Computed values

With ωB97M-V//ωB97X-D3(BJ), we obtain for the gas-phase dissociation MoCl(OMe) → MoCl + OCH3 (remark: not checked against measurements) a bond dissociation energy (BDE) at 0 K of 3.50 eV.
With PBE0-D3(BJ)//ωB97X-D3(BJ), we obtain for the reaction NiFCl(g) → NiF(g) + Cl(g) (remark: not checked against measurements) a bond dissociation energy (BDE) at 0 K of 4.28 eV.
With B2GP-PLYP-D3(BJ)//ωB97X-D3(BJ), we obtain for the gas-phase dissociation Hdmamp → dmamp + H (parent molecule: 1-dimethylamino-2-methyl-2-propanol, dmamp: 1-dimethylamino-2-methyl-2-propoxyl radical) (remark: not checked against measurements) a bond dissociation energy (BDE) at 0 K of 4.48 eV.
With CCSD(T)//ωB97X-D3(BJ), we obtain for the gas-phase dissociation WCpH → WH + Cp (remark: not checked against measurements) a bond dissociation energy (BDE) at 0 K of 4.15 eV.
Calculations on the gas-phase dissociation Ru(C6H6)(chd) → Ru(C6H6) + chd (chd: 1,3-cyclohexadiene) with ωB97M-V//ωB97X-D3(BJ) (remark: not checked against measurements) yield a bond dissociation energy (BDE) at 0 K of 3.38 eV.
Calculations on the reaction CCl₃O(g) → COCl₂(g) + Cl(g) (parent molecule: trichloromethoxy radical) with ωB97M-V//ωB97X-D3(BJ) (remark: not checked against measurements) yield a bond dissociation energy (BDE) at 0 K of -0.63 eV.
Calculations on the gas-phase dissociation OtBu → Me2CO + CH3 (parent molecule: tert-butoxyl radical) with r2SCAN-D4//ωB97X-D3(BJ) (remark: not checked against measurements) yield a bond dissociation energy (BDE) at 0 K of 0.06 eV.
Calculations on the gas-phase dissociation C2H5F → C2H5 + F (parent molecule: fluoroethane) with ωB97M-V//ωB97X-D3(BJ) (remark: not checked against measurements) yield a bond dissociation energy (BDE) at 0 K of 4.83 eV.
With PBE0-D3(BJ)//ωB97X-D3(BJ), we obtain for the gas-phase dissociation InMe → In + CH3 (remark: not checked against measurements) a bond dissociation energy (BDE) at 0 K of 2.14 eV.
With CCSD(T)//ωB97X-D3(BJ), we obtain for AlCl(AsH₃) → AlCl + AsH₃ (gas phase) (remark: not checked against measurements) a bond dissociation energy (BDE) at 0 K of 0.04 eV.
With r2SCAN-D4//ωB97X-D3(BJ), we obtain for the gas-phase dissociation GeH3Me → GeH2Me + H (remark: not checked against measurements) a bond dissociation energy (BDE) at 0 K of 3.48 eV.
With ωB97M-V//ωB97X-D3(BJ), we obtain for the gas-phase dissociation SiH2(iBu) → SiH(iBu) + H (remark: not checked against measurements) a bond dissociation energy (BDE) at 0 K of 2.74 eV.